rhombohedral ZnInGaO4 (IGZO) (R3m), substitutional Na on the Zn site / DD-RSH-CAM (remark: a lower state may be missing; a further charge may be stable; this method missed its lab check) / lowest thermodynamically stable charge state: -1 e
zinc-blende GeSi (F-43m), Fe on Si's site / DD-RSH-CAM (remark: a further charge may be stable; a charge may not be stable; this method missed its lab check) / lowest thermodynamically stable charge state: -2 e
HfZrO4 (Cmmm), interstitial F / DD-RSH-CAM (remark: a lower state may be missing; this method missed its lab check) / lowest thermodynamically stable charge state: -1 e
low quartz (silicon dioxide), substitutional Bi on the Si site / hybrid DFT (HSE06) (remark: a charge may not be stable; a further charge may be stable; this method missed its lab check) / lowest thermodynamically stable charge state: -3 e
alpha-Al2O3 (R-3c), Er on Al's site / DD-RSH-CAM / lowest thermodynamically stable charge state: -2 e
4H-SiC (P63mc), Bi on Si's site, on the 2b site with 4 C neighbours at a mean 1.89 Å / r²SCAN with HSE06 band edges (remark: a further charge may be stable; this method missed its lab check) / lowest thermodynamically stable charge state: 0.00 e
3R-molybdenum(IV) sulfide, substitutional Cl on the S site, on the 3a site with 3 Mo neighbours at a mean 2.40 Å / hybrid DFT (HSE06) (remark: a charge may not be stable; this method missed its lab check) / lowest thermodynamically stable charge state: -1 e
polar orthorhombic zirconium oxide, substitutional B on the Zr site / hybrid DFT (HSE06) (remark: not checked against measurements) / lowest thermodynamically stable charge state: -1 e